Calculated properties

Task: estimate the HSE06 with spin–orbit coupling result for ScCu₄In (F4̄3m).
Answer: intrinsic conductivity per unit relaxation time (σ/τ) at room temperature 38 ×10¹⁸ per Ω m s, intrinsic conductivity per unit relaxation time (σ/τ) at T = 600 K 44 ×10¹⁸ per Ω m s and intrinsic conductivity per unit relaxation time (σ/τ) at T = 900 K 54 ×10¹⁸ per Ω m s

Task: estimate the r2SCAN with spin–orbit coupling result for AgGeSiP₃ (Cm) (remark: The undoped crystal's own electrons and holes change the coefficient by 10 μV/K or more up to 10²⁰ per cm³ at 300 K, up to 10²⁰ at 600 K and up to 10²⁰ at 900 K, and the second set's often at heavier doping and lower temperature too. Those values, of which some even have their sign reversed, hang on the overlap, and on giving electrons and holes the same relaxation time. r2SCAN can close a real gap. HSE06 gives these bands a gap of 0.31 eV).
Answer: intrinsic conductivity per unit relaxation time (σ/τ) at room temperature 5.0 ×10¹⁸ per Ω m s, intrinsic conductivity per unit relaxation time (σ/τ) at T = 600 K 9.6 ×10¹⁸ per Ω m s and intrinsic conductivity per unit relaxation time (σ/τ) at T = 900 K 16 ×10¹⁸ per Ω m s

Q: What does r2SCAN with spin–orbit coupling give for AgRhGeS₄ (Imma) (remark: The undoped crystal's own electrons and holes change the coefficient by 10 μV/K or more up to 10¹⁹ per cm³ at 900 K, and the second set's often at heavier doping and lower temperature too. Those values hang on the gap, and on giving electrons and holes the same relaxation time. r2SCAN usually makes a gap too narrow. HSE06 gives these bands a gap of 1.52 eV)?
A: The intrinsic conductivity per unit relaxation time (σ/τ) at T = 600 K is 0.00053 ×10¹⁸ per Ω m s and the intrinsic conductivity per unit relaxation time (σ/τ) at T = 900 K is 0.030 ×10¹⁸ per Ω m s.

Task: estimate the r2SCAN with spin–orbit coupling result for 1T-HfSe₂ (P3̄m1) (remark: The undoped crystal's own electrons and holes change the coefficient by 10 μV/K or more up to 10¹⁸ per cm³ at 600 K and up to 10¹⁹ at 900 K, and the second set's often at heavier doping and lower temperature too. Those values hang on the gap, and on giving electrons and holes the same relaxation time. r2SCAN usually makes a gap too narrow. HSE06 gives these bands a gap of 0.96 eV).
Answer: intrinsic conductivity per unit relaxation time (σ/τ) at T = 600 K 0.023 ×10¹⁸ per Ω m s and intrinsic conductivity per unit relaxation time (σ/τ) at T = 900 K 0.35 ×10¹⁸ per Ω m s